Ga dangling bond back-bonded to three N atoms near the interface of SiO2 on the polar faces of Al0.25Ga0.75N, 0.6 Å into the Al0.25Ga0.75N from interface 1, the metal face, (0001), of Al0.25Ga0.75N against SiO2, total charge 0, reaction: Ga• + H2O → Ga-OH + H by r2SCAN meta-GGA (remark: one path at one site in one model; the released atom ends up bonded, not free; the products have a lower arrangement; not checked against measurements) -> energy of the final state relative to the neutral dangling bond alone and H2O in the gas -0.67 eV